{"formula": "splitting of the Ge-Ge bond by aqueous F⁻ in the Ge(GeH3)2(OH)-GeH3 cluster representing germanium", "case": "3 extra explicit H2O, [etchant] = 1 M, direct route, no adduct", "xc": "r²SCAN-D4/SMD//B3LYP-D4", "remark": "this method missed its lab check; no saddle was found, so a constrained structure stands in for it", "G(TS1) − G(separated reactants) for Ge-F formation and Ge-Ge cleavage at 25 °C [kJ/mol]": 113.9}
{"formula": "OH⁻-mediated Si–Ge bond scission in the SiGe model cluster SiF3-GeH3 in water", "case": "3 additional explicit H₂O, etchant at 1 mol L⁻¹, associative reaction path", "xc": "ωB97M-V/C-PCM//B3LYP-D4", "remark": "this method missed its lab check; no saddle was found, so a constrained structure stands in for it", "free energy of the Si–O bond-forming transition state TS1 relative to the isolated reactants at 25 °C [kJ/mol]": 45.0, "G(TS4) − G(separated reactants) for Si–O bond formation at 25 °C [kJ/mol]": -39.0}
{"formula": "H3O⁺-mediated Si–O bond hydrolysis in Si(OH)2F–OSiH3 (SiO2 cluster model) in aqueous solution", "case": "3 additional explicit H₂O, etchant at 1 mol L⁻¹, associative reaction path", "xc": "LC-ωPBE-D3(BJ)/SMD//B3LYP-D4", "remark": "this method missed its lab check; in ωB97M-V/SMD it lies below a neighboring minimum, so is no barrier from that side; probably too high, as the hydronium must stay beside the bond", "free energy of the Si–O bond-forming transition state TS1 relative to the isolated reactants at 25 °C [kJ/mol]": 62.0}
{"formula": "the aqueous oxidation of the Si-Si bond of Si(SiH3)3-SiH3 (a cluster model of silicon) by HO2⁻", "case": "3 further explicit waters, etchant at 1 mol/L, multistep oxidation", "xc": "ωB97M-V/C-PCM//B3LYP-D4", "remark": "this method missed its lab check", "free energy of the Si–O bond-forming transition state TS1 relative to the isolated reactants at 25 °C [kJ/mol]": 31.7, "free energy ΔG of the first reaction intermediate (scissile bond intact) relative to the separate reactants at 25 °C [kJ/mol]": 12.6, "free energy of the second transition state (Si–Si bond breaking) with respect to the isolated reactants at 25 °C [kJ/mol]": 24.9, "G_rel of Int2 (bond cleaved without replacement, T = 25 °C, isolated reactants as zero) [kJ/mol]": -0.5, "Gibbs energy of the third transition state relative to the separated reactants (Si-O forms, O-O breaks and H transfer, 25 °C) [kJ/mol]": 31.0, "G_rel of the product complex (25 °C, reference: infinitely separated reactants) [kJ/mol]": -477.7}
{"formula": "the aqueous cleavage of the Si-O bond of SiF2-O in the ring SiF2O(SiH2O)4 (a cluster model of SiO2) by F⁻", "case": "3 further explicit waters, etchant at 1 mol/L, associative path", "xc": "PBE0-D3(BJ)/SMD//B3LYP-D4", "remark": "this method missed its lab check; in ωB97M-V/SMD it lies below a neighboring minimum, so is no barrier from that side", "free energy of the Si–F bond-forming transition state TS1 relative to the isolated reactants at 25 °C [kJ/mol]": 32.8, "Gibbs free energy of the fourth transition state (Si-O bond cleavage) relative to the separated reactants at 25 °C [kJ/mol]": 27.3}
{"formula": "the aqueous cleavage of the Ge-H bond of Ge(GeH3)2F-H (a cluster model of germanium) by HF", "case": "3 further explicit waters, etchant at 1 mol/L, associative path", "xc": "ωB97M-V/SMD//B3LYP-D4", "remark": "this method missed its lab check; in ωB97M-V/SMD it lies below a neighboring minimum, so is no barrier from that side", "G_rel of the 1st TS (Ge–F formation with 2-fold H transfer, 25 °C, separated reactants as reference) [kJ/mol]": 44.0}
{"formula": "silicon–carbon bond scission by the OH⁻ ion in water for SiC or SiCO modeled as the cluster SiF3-CH(SiH3)2", "case": "3 additional explicit H₂O, etchant at 1 mol L⁻¹, associative reaction path", "xc": "ωB97M-V/SMD//B3LYP-D4", "remark": "this method missed its lab check; no saddle was found, so a constrained structure stands in for it", "free energy of the Si–O bond-forming transition state TS1 relative to the isolated reactants at 25 °C [kJ/mol]": 37.2}
{"formula": "HF-promoted aqueous Si–Cl hydrolysis in SiH2(SiH3)–Cl (a model cluster for Si after halogen etching)", "case": "3 additional explicit H₂O, etchant at 1 mol L⁻¹, associative reaction path", "xc": "r²SCAN-D4/SMD//B3LYP-D4", "remark": "this method missed its lab check; no saddle was found, so a constrained structure stands in for it", "free energy of the Si–O bond-forming transition state TS1 relative to the isolated reactants at 25 °C [kJ/mol]": 35.5}
{"formula": "the aqueous cleavage of the Ge-Si bond of Ge(GeH3)2(OH)-SiH3 (a cluster model of SiGe) by F⁻", "case": "3 further explicit waters, etchant at 1 mol/L, direct path with no adduct", "xc": "r²SCAN-D4/SMD//B3LYP-D4", "remark": "this method missed its lab check; no saddle was found, so a constrained structure stands in for it", "TS1 Gibbs energy minus the sum of the isolated reactant Gibbs energies (Ge-F formation, Ge-Si scission, T = 25 °C) [kJ/mol]": 136.0}
{"formula": "aqueous oxidation of the Si-Si bond of SiH-Si under the dimer of a nine-atom cage cut from Si(100) and capped with H (a cluster model of silicon) by H2O2", "case": "reactants plus 3 explicit H2O, etchant conc. 1 M, multistep oxidative route", "xc": "ωB97M-V/C-PCM//B3LYP-D4", "remark": "this method missed its lab check; in ωB97M-V/SMD it lies below a neighboring minimum, so is no barrier from that side", "G_rel of the 1st TS (Si–O formation with 2-fold H transfer, 25 °C, separated reactants as reference) [kJ/mol]": 103.0}
{"formula": "H3O⁺-mediated Si–O bond hydrolysis in SiF3–OSiF3 (SiO2 cluster model) in aqueous solution", "case": "3 additional explicit H₂O, etchant at 1 mol L⁻¹, associative reaction path", "xc": "ωB97M-V/C-PCM//B3LYP-D4", "remark": "this method missed its lab check; the vibrations don't confirm a saddle; probably too high, as the hydronium must stay beside the bond", "G(TS1) − G(separated reactants) for Si–O bond formation with H transfer at 25 °C [kJ/mol]": 69.0}
{"formula": "the aqueous cleavage of the Si-C bond of Si(OH)3-CH(SiH3)2 (a cluster model of SiC or SiCO) by water", "case": "3 further explicit waters, in pure water, associative path", "xc": "ωB97M-V/C-PCM//B3LYP-D4", "remark": "this method missed its lab check; in ωB97M-V/SMD it lies below a neighboring minimum, so is no barrier from that side", "G_rel of the 1st TS (Si–O formation with 2-fold H transfer, 25 °C, separated reactants as reference) [kJ/mol]": 107.2}
{"formula": "wet chemical oxidation of the Si-Si bond of SiH2(OH)-SiH2OH (Si cluster model) with aqueous H2O2", "case": "reactants plus 3 explicit H2O, etchant conc. 1 M, multistep oxidative route", "xc": "ωB97M-V/SMD//B3LYP-D4", "remark": "this method missed its lab check; in ωB97M-V/SMD it lies below a neighboring minimum, so is no barrier from that side", "G_rel of the 1st TS (Si–O formation with 3-fold H transfer, 25 °C, separated reactants as reference) [kJ/mol]": 81.7, "G_rel of the 2nd TS (2 H transfers, T = 25 °C, zero at isolated reactants) [kJ/mol]": 82.4}
{"formula": "the aqueous cleavage of the Si-O bond of Si(OH)2-O in the ring Si(OH)2O(Si(OH)2O)3 (a cluster model of SiO2) by acid hydrolysis with H3O⁺", "case": "3 further explicit waters, etchant at 1 mol/L, associative path", "xc": "r²SCAN-D4/SMD//B3LYP-D4", "remark": "this method missed its lab check; in ωB97M-V/SMD it lies below a neighboring minimum, so is no barrier from that side; probably too high, as the hydronium must stay beside the bond", "free energy of the Si–O bond-forming transition state TS1 relative to the isolated reactants at 25 °C [kJ/mol]": 62.4, "ΔG‡(TS2, H transfer) measured from the separated reactants at 25 °C [kJ/mol]": 70.7}
{"formula": "wet chemical oxidation of the Ge-Si bond in SiGe (cluster model Ge(OH)2F-SiH3) by HO2⁻ in water", "case": "reactants plus 3 explicit H2O, etchant conc. 1 M, multistep oxidative route", "xc": "ωB97M-V/C-PCM//B3LYP-D4", "remark": "this method missed its lab check; no saddle was found, so a constrained structure stands in for it", "free energy of the Ge–O bond-forming transition state TS1 relative to the isolated reactants at 25 °C [kJ/mol]": 11.5}
{"formula": "aqueous-phase Si–Cl bond breaking by F⁻ attack on a Si(SiH3)3–Cl cluster representing silicon after halogen etching", "case": "4 additional explicit H₂O, etchant at 1 mol L⁻¹, associative reaction path", "xc": "ωB97M-V/C-PCM//B3LYP-D4", "remark": "this method missed its lab check; no saddle was found, so a constrained structure stands in for it", "free energy of the Si–F bond-forming transition state TS1 relative to the isolated reactants at 25 °C [kJ/mol]": 33.4, "free energy of the second transition state (Si–Cl bond breaking) relative to the isolated reactants at 25 °C [kJ/mol]": -3.5}
{"formula": "cleavage of the Si–Ge bond by NH3 in water for the SiH2(GeH3)-GeH3 cluster model of SiGe", "case": "3 extra explicit H2O, [etchant] = 1 M, direct route, no adduct", "xc": "ωB97M-V/SMD//B3LYP-D4", "remark": "this method missed its lab check; no saddle was found, so a constrained structure stands in for it", "TS1 Gibbs energy minus the sum of the isolated reactant Gibbs energies (Si-N formation, Si-Ge scission, T = 25 °C) [kJ/mol]": 118.3}
{"formula": "aqueous cleavage of the Si-O bond of Si-OH at a corner of the cube Si8O12, whose other corners bear H (a cluster model of SiO2) by HF2⁻", "case": "3 additional explicit H₂O, etchant at 1 mol L⁻¹, associative reaction path", "xc": "r²SCAN-D4/SMD//B3LYP-D4", "remark": "this method missed its lab check; in ωB97M-V/SMD it lies below a neighboring minimum, so is no barrier from that side", "G(TS1) − G(separated reactants) for Si–F bond formation with H transfer at 25 °C [kJ/mol]": 2.6}
{"formula": "aqueous H2O2 oxidation of the Si–H bond in the SiGe model cluster Si(GeH3)(OH)2–H", "case": "reactants plus 3 explicit H2O, etchant conc. 1 M, multistep oxidative route", "xc": "ωB97M-V/SMD//B3LYP-D4", "remark": "this method missed its lab check; in ωB97M-V/SMD it lies below a neighboring minimum, so is no barrier from that side", "G(TS1) − G(separated reactants) for Si–O bond formation with H transfer at 25 °C [kJ/mol]": 69.5}
{"formula": "aqueous H2O2 oxidation of the Si–H bond in the SiGe model cluster SiH2(GeH3)–H", "case": "reactants plus 3 explicit H2O, etchant conc. 1 M, multistep oxidative route", "xc": "ωB97M-V/SMD//B3LYP-D4", "remark": "this method missed its lab check; in ωB97M-V/SMD it lies below a neighboring minimum, so is no barrier from that side", "G_rel of the 1st TS (Si–O formation with 2-fold H transfer, 25 °C, separated reactants as reference) [kJ/mol]": 102.5}
{"formula": "aqueous SiF3-OSiF3 + HF + H3O⁺ reaction (Si–O cleavage, SiO2 cluster model)", "case": "3 extra explicit H2O, [preassociated etchant] = 1 M, associative mechanism", "xc": "r²SCAN-D4/SMD//B3LYP-D4", "remark": "this method missed its lab check; in ωB97M-V/SMD it lies below a neighboring minimum, so is no barrier from that side", "G(TS1) − G(separated reactants) for Si–F bond formation with H transfer at 25 °C [kJ/mol]": 26.4, "Gibbs free energy of the fourth transition state (Si-O bond cleavage) relative to the separated reactants at 25 °C [kJ/mol]": 29.8}
{"formula": "Ge(GeH3)F2-GeH3 + HO2⁻ reaction (aqueous Ge-Ge oxidation, cluster model of Ge)", "case": "reactants plus 3 explicit H2O, etchant conc. 1 M, multistep oxidative route", "xc": "PBE0-D3(BJ)/SMD//B3LYP-D4", "remark": "this method missed its lab check; no saddle was found, so a constrained structure stands in for it", "free energy of the Ge–O bond-forming transition state TS1 relative to the isolated reactants at 25 °C [kJ/mol]": 22.3}
{"formula": "rupture of the Si–N linkage of SiF3–NHSiH3 (a molecular model of silicon nitride) by HF and H3O⁺ acting together in water", "case": "3 extra explicit H2O, [preassociated etchant] = 1 M, associative mechanism", "xc": "ωB97M-V/SMD//B3LYP-D4", "remark": "this method missed its lab check; the vibrations don't confirm a saddle", "G(TS1) − G(separated reactants) for Si–F bond formation with H transfer at 25 °C [kJ/mol]": 34.1}
{"formula": "Si-Ge bond-breaking step in wet etching of SiGe (modeled by the Si(GeH3)3-GeH3 cluster) by liquid water", "case": "model with 3 extra explicit waters, reacting directly in pure water without forming an adduct", "xc": "r²SCAN-D4/SMD//B3LYP-D4", "remark": "this method missed its lab check; no saddle was found, so a constrained structure stands in for it", "ΔG_TS1 vs. isolated reactants (Si-O forms, Si-Ge breaks, H transfer, 25 °C) [kJ/mol]": 140.2}